Q: What does r2SCAN give for hexagonal Li2CuP (space group P6_3/mmc, #194)?
A: The colour CIELAB (L*) is 63, the colour CIELAB (a*) is 1, the colour CIELAB (b*) is -7 and the colour CIELAB (C*) is 7.

Q: What does GW (G₀W₀@r2SCAN) give for cubic Sr4Al6WO16 (space group I-43m, #217)?
A: The calculated band gap is 6.62 eV.